First-principles data

Calculations on the neutral Ge vacancy (site 3 of 4) in ordered Sn0.3125Ge0.25Si0.4375 (space group Pm, #6) (32-atom simulation cell, with respect to the elemental phases) with r²SCAN yield a formation energy of 0.7 eV.
Calculations on a neutral Rh interstitial in La6RhSn2 (space group P31m) (27-atom cell, from the pure elements) with GGA-PBEsol yield a formation energy of -1.2 eV.
With SevenNet-l3i5 (machine-learned potential), we obtain for a neutral Hf vacancy in La2HfO5 (space group Cmcm) (48-atom cell, from the pure elements) a formation energy of 16.2 eV.
Calculations on the neutral Pb vacancy in dugganite-type Pb3Mn3P2TeO14 (46-atom simulation cell, with respect to the elemental phases) with GGA-PBEsol (remark: not the ground state) yield a formation energy of 1.3 eV.
With r²SCAN+SOC, we obtain for a neutral Ag-on-Sc antisite defect in Sc3Ag4Ge2 (space group P31m, #157) (27-atom simulation cell, with respect to the elemental phases) (remark: doubtful: it includes the strain energy of another functional's geometry) a formation energy of 2.5 eV.
With GGA-PBEsol, we obtain for the neutral Ag vacancy (site 2 of 2) in RbAgBr3 (space group I4/m, #87) (30-atom simulation cell, with respect to the elemental phases) a formation energy of 1.4 eV.
With r²SCAN+rVV10, we obtain for the neutral In vacancy (7-fold site) in Ni3In7 (space group Im-3m, #229) (40-atom supercell, Ni-rich conditions) a formation energy of 1.0 eV.
Calculations on a neutral Cu-on-Ga antisite defect in CuGa4AlTe8 (space group P-42m, #111) (28-atom simulation cell, with respect to the elemental phases) with LDA (remark: doubtful: it includes the strain energy of another functional's geometry) yield a formation energy of 1.4 eV.
Calculations on the neutral Cu vacancy in Co3CuAl2 (space group P4mm, #99) (24-atom simulation cell, with respect to the elemental phases) with AM05 (remark: doubtful: it includes the strain energy of another functional's geometry) yield a formation energy of 1.3 eV.
Calculations on a neutral Bi-on-Sn antisite in Fe2SnBiO6 (space group R3) (40-atom cell, from the pure elements) with HSE (remark: not the ground state; doubtful: it includes the strain energy of another functional's geometry) yield a formation energy of 0.3 eV.
Calculations on the neutral La vacancy in La2AuGa7 (space group P-4m2, #115) (30-atom simulation cell, with respect to the elemental phases) with r²SCAN yield a formation energy of 3.7 eV.
Calculations on a neutral Ru-on-Y antisite defect in LaYRu4 (space group F-43m, #216) (24-atom simulation cell, with respect to the elemental phases) with PET-OMAD-S (machine-learned potential) yield a formation energy of 3.6 eV.